DFT results

crystal & case & method & remark & result \\
\hline
α-cristobalite SiO$_2$(101) with 4.9 F atoms per nm² & ligand transfer F* + SOCl2 → Cl* + SOFCl, which hands Cl to a top Si atom (originally bonded to 3 O and 1 F), in-plane supercell area: 1.63 nm2 & ωB97M-V//r2SCAN+rVV10 with a CCSD(T) cluster correction & not checked against measurements & binding energy of the reactant on the surface before reaction (negative if bound) -0.34 eV; reaction energy ΔE = E(separated products) − E(separated reactants) 0.50 eV; reaction energy before product desorption, relative to the separated reactants 0.31 eV; desorption energy (E$_{des}$) of the gas-phase product 0.19 eV \\
clean Ge(001)-2×1 terminated by a monolayer of Si & reaction SiHCl3(g) → SiHCl2* + Cl* (dissociative adsorption; the two halves go to facing atoms of two dimer rows) at whichever two nearby dimer atoms give the lowest path (bare Si and bare Si), 2.56 nm² simulation cell & RPBE//r2SCAN+rVV10 & not checked against measurements & pre-reaction adsorption energy, negative when bound 0.46 eV; product energy referenced to the separated reactants -0.97 eV; reaction energy for the lowest-energy site found, from separated reactants to product -1.50 eV \\
amorphous HfO2 with 6.7 F per nm² & ligand transfer F* + BCl3 → Cl* + BFCl2, which hands Cl to a top Hf atom (originally bonded to 5 F and 1 O), 1.19 nm² cell & rev-vdW-DF2//r2SCAN+rVV10 & not checked against measurements; one patch of a glass that a learned potential made; the surface is metastable, as it has a lower form & binding energy of the reactant on the surface before reaction (negative if bound) -1.06 eV; reaction energy ΔE = E(separated products) − E(separated reactants) -0.29 eV; reaction energy before product desorption, relative to the separated reactants -0.56 eV; desorption energy (E$_{des}$) of the gas-phase product 0.26 eV \\
clean (110) facet of rutile-structured GeO$_2$ & etch step *Ge + *OH + HF(g) → *Ge-F + H2O(g) (HF turning OH into H2O; once the site has reacted with 1 HF), in-plane supercell area: 1.07 nm2 & rev-vdW-DF2//r2SCAN+rVV10 & not checked against measurements; sensitive to the slab's thickness & binding energy of the reactant on the surface before reaction (negative if bound) -0.50 eV; reaction energy ΔE = E(separated products) − E(separated reactants) 1.44 eV; reaction energy from the separated reactants to the separated products, at the best site found 0.26 eV; reaction energy before product desorption, relative to the separated reactants -0.45 eV \\
adsorbate-free Ti(0001) & reaction MoCl5 → MoCl4* + Cl* (dissociative adsorption), 1.19 nm² simulation cell & r2SCAN+rVV10 & not checked against measurements; r2SCAN+rVV10's magnetism here may be an artefact & pre-reaction adsorption energy, negative when bound -8.86 eV; product energy referenced to the separated reactants -10.76 eV \\
Si(111), with one H on each top Si atom & etch step (*Si)GeH2F + H(g) → *Si• + GeH3F(g) (H• breaking the last Ge-Si back bond, from the Ge side), 1.15 nm² cell & HSE06-D3(BJ)//r2SCAN+rVV10 & not checked against measurements & initial-state adsorption energy E$_{ad}$ (negative for binding) -0.01 eV; reaction energy ΔE$_r$ (free reactants → free products) -0.66 eV; energy of the adsorbed products relative to the separated reactants -0.98 eV; desorption energy of the gas-phase product 0.32 eV \\
H-covered Si(001)-2×1, with one C atom just under the site & reaction Si2H6(g) + H* → SiH3* + SiH4(g) (exchange with a surface group; the molecule's Si atom gives one of its own H atoms to the leaving group, and takes the surface's) at a surface Si atom, 2.36 nm² cell & RPBE//r2SCAN+rVV10 & not checked against measurements & pre-reaction adsorption energy, negative when bound 0.37 eV; net reaction energy including product desorption, from separated reactants to separated products 0.10 eV; reaction energy ΔE, separated reactants → adsorbed products (before desorption) 0.26 eV; E$_{des}$ of the gaseous product -0.16 eV \\
otherwise H-terminated Ge(001)-(2×1) & reaction Ge2H6(g) → GeH3* + GeH3* (dissociative adsorption; GeH3 goes to the Sn atom and GeH3 to the Ge atom) at the two atoms of one dimer (bare Ge and bare Sn), 2.56 nm² simulation cell & HSE06-D3(BJ)//r2SCAN+rVV10 & not checked against measurements & pre-reaction adsorption energy, negative when bound -0.75 eV; reaction energy for the lowest-energy site found, from separated reactants to product -2.07 eV \\
Si$_{0.75}$Ge$_{0.25}$ (001) surface, 2×1 reconstruction, no adsorbates & reaction AsH3(g) → AsH2* + H* (dissociative adsorption) at the two atoms of one dimer (bare Si and bare Si), 2.41 nm² simulation cell & RPBE//r2SCAN+rVV10 & not checked against measurements; one random arrangement of the alloy & pre-reaction adsorption energy, negative when bound -0.42 eV; product energy referenced to the separated reactants -1.82 eV \\
GaN(0001), with three Cl for every four top Ga atoms & etch step *GaCl + HCl(g) → *GaCl-Cl + H (on 1 N) (HCl splitting its H-Cl bond), site with one N atom initially bonded to four Ga atoms (1.93, 1.94, 1.95, 1.98 Å), 1.05 nm² surface cell & HSE06-D3(BJ)//r2SCAN+rVV10 & not checked against measurements; the polar slab has an unscreened field & binding energy of the reactant on the surface before reaction (negative if bound) -0.22 eV; energy of reaction, separated reactants to product 0.77 eV \\
clean Si(001)-(2×1) with one top-layer Sn neighbour that is not bonded to the reaction site, at the nearest like site & reaction GeH4(g) → GeH3* + H* (dissociative adsorption) at the two atoms of one dimer (bare Si and bare Si), 2.36 nm² simulation cell & rev-vdW-DF2//r2SCAN+rVV10 & not checked against measurements & pre-reaction adsorption energy, negative when bound -0.36 eV; product energy referenced to the separated reactants -2.12 eV \\
clean β-Ga$_2$O$_3$(010) surface & ligand transfer O* + SO2Cl2 → O-SO2Cl* + Cl*, which hands Cl to a top Ga atom (originally bonded to 3 O), in-plane supercell area: 1.37 nm2 & r2SCAN+rVV10 & not checked against measurements; the surface is metastable, as it has a lower form & binding energy of the reactant on the surface before reaction (negative if bound) -1.09 eV; energy of reaction, separated reactants to product -3.82 eV \\
unpassivated, adsorbate-free Si(001) surface, 2×1 & reaction PH3(g) → PH2* + H* (dissociative adsorption; PH2 goes to the Si atom and H to the Sb atom) at the two atoms of one dimer (bare Si and bare Sb), 2.36 nm² simulation cell & r2SCAN+rVV10 & not checked against measurements; the adsorbed state is at another site & pre-reaction adsorption energy, negative when bound -1.23 eV \\
Ge(111):Cl (1 Cl per top Ge) & etch step (*Ge)3GeCl + H2O(g) → (*Ge)3Ge(OH) + HCl(g) (H2O replacing Cl), lateral cell size: 1.25 nm² & r2SCAN+rVV10 & not checked against measurements & initial-state adsorption energy E$_{ad}$ (negative for binding) -0.14 eV; reaction energy ΔE$_r$ (free reactants → free products) 0.52 eV; energy of the adsorbed products relative to the separated reactants 0.25 eV; desorption energy of the gas-phase product 0.27 eV \\
(0001) surface of β-Si$_3$N$_4$ covered by 6.0 NH$_2$ and 6.0 NH per nm² & reaction N-H* + Si2Cl6 → N-SiCl3* + SiHCl3 (first ligand exchange; SiCl3 = trichlorosilyl), 1.50 nm² simulation cell & RPBE//r2SCAN+rVV10 & not checked against measurements; other bonds change too & pre-reaction adsorption energy, negative when bound 0.85 eV \\
MgCl$_2$(10$\bar{1}$4) slab & ligand transfer Cl* + Sn(acac)2 → acac* + SnCl(acac), which hands acac to a top Mg atom (originally bonded to 5 Cl), in-plane supercell area: 1.56 nm2 & r2SCAN+rVV10 & not checked against measurements & binding energy of the reactant on the surface before reaction (negative if bound) -1.70 eV; reaction energy ΔE = E(separated products) − E(separated reactants) -0.60 eV; reaction energy before product desorption, relative to the separated reactants -1.09 eV; desorption energy (E$_{des}$) of the gas-phase product 0.49 eV \\
clean monoclinic ZrO$_2$($\bar{1}$11) & reaction SiMe3(NMe2) → SiMe3* + NMe2* (dissociative adsorption), 1.33 nm² simulation cell & r2SCAN+rVV10 & not checked against measurements & pre-reaction adsorption energy, negative when bound -1.34 eV; product energy referenced to the separated reactants -0.98 eV; reaction energy for the lowest-energy site found, from separated reactants to product -1.82 eV \\
clean Si(001)-(2×1) with one top-layer Ga neighbour that is not bonded to the reaction site, at the nearest like site & reaction SiH2Cl2(g) → SiHCl2* + H* (dissociative adsorption) at the two atoms of one dimer (bare Si and bare Si), 2.36 nm² simulation cell & rev-vdW-DF2//r2SCAN+rVV10 & not checked against measurements & pre-reaction adsorption energy, negative when bound -0.56 eV; product energy referenced to the separated reactants -2.19 eV \\
hydroxylated rutile SnO2(110), with 4.7 terminal OH and 4.7 bridging OH per nm² & reaction OH* + MeSO3H → O3SMe* + H2O (surface group's replacement), 1.29 nm² cell & HSE06-D3(BJ)//r2SCAN+rVV10 & not checked against measurements; sensitive to the slab's thickness & pre-reaction adsorption energy, negative when bound -0.95 eV; net reaction energy including product desorption, from separated reactants to separated products -0.78 eV; reaction energy at the most stable site found, from separated reactants to separated products -0.91 eV; reaction energy ΔE, separated reactants → adsorbed products (before desorption) -1.42 eV; E$_{des}$ of the gaseous product 0.64 eV \\
adsorbate-free Ir(111) & reaction H2 → H* + H* (dissociative adsorption), 1.02 nm² simulation cell & rev-vdW-DF2//r2SCAN+rVV10 & not checked against measurements & pre-reaction adsorption energy, negative when bound -0.04 eV; product energy referenced to the separated reactants -0.72 eV; reaction energy for the lowest-energy site found, from separated reactants to product -0.85 eV \\
hydroxylated anatase-phase TiO$_2$ (001), terminal OH site density 4.7 per nm² & reaction O-Ti(OiPr)3* + O3 → O-Ti(OiPr)2(OCMe2-OOOH)* (oxidant's insertion; following O-H* + Ti(OiPr)4 → O-Ti(OiPr)3* + iPrOH; the grafted Ti is bonded to one O and one OH of the surface), 1.28 nm² simulation cell & RPBE//r2SCAN+rVV10 & not checked against measurements & pre-reaction adsorption energy, negative when bound 0.38 eV; product energy referenced to the separated reactants -1.67 eV \\
amorphous InGaZnO$_4$ surface with an OH density of 6.9 nm⁻² & reaction O-Si(SiCl3)Cl2* + H2O → O-Si(SiCl3)Cl(OH)* + HCl (co-reactant's ligand exchange; following O-H* + Si2Cl6 → O-Si(SiCl3)Cl2* + HCl; the grafted Si is bonded to one O of the surface; SiCl3 = trichlorosilyl), 1.16 nm² simulation cell & rev-vdW-DF2//r2SCAN+rVV10 & not checked against measurements; one patch of a glass that a learned potential made & pre-reaction adsorption energy, negative when bound -0.63 eV; net reaction energy including product desorption, from separated reactants to separated products -0.10 eV; reaction energy at the most stable site found, from separated reactants to separated products -0.32 eV; reaction energy ΔE, separated reactants → adsorbed products (before desorption) -0.44 eV; E$_{des}$ of the gaseous product 0.34 eV \\
α-AlF3(01-12) at its sixfold site & ligand transfer F* + GeCl4 → Cl* + GeFCl3, which hands Cl to a top Al atom (originally bonded to 6 F), 1.92 nm² cell & r2SCAN+rVV10 & not checked against measurements & binding energy of the reactant on the surface before reaction (negative if bound) -0.73 eV; reaction energy ΔE = E(separated products) − E(separated reactants) 0.43 eV; reaction energy before product desorption, relative to the separated reactants -0.95 eV; desorption energy (E$_{des}$) of the gas-phase product 1.38 eV \\
amorphous-phase HfF$_4$ & ligand transfer F* + SiCl2(CH3)2 → Cl* + SiFCl(CH3)2, which hands Cl to a top Hf atom (originally bonded to 6 F), in-plane supercell area: 1.39 nm2 & rev-vdW-DF2//r2SCAN+rVV10 & not checked against measurements; one site of one small amorphous model & binding energy of the reactant on the surface before reaction (negative if bound) -0.65 eV; reaction energy ΔE = E(separated products) − E(separated reactants) -0.21 eV; reaction energy before product desorption, relative to the separated reactants -0.74 eV; desorption energy (E$_{des}$) of the gas-phase product 0.53 eV \\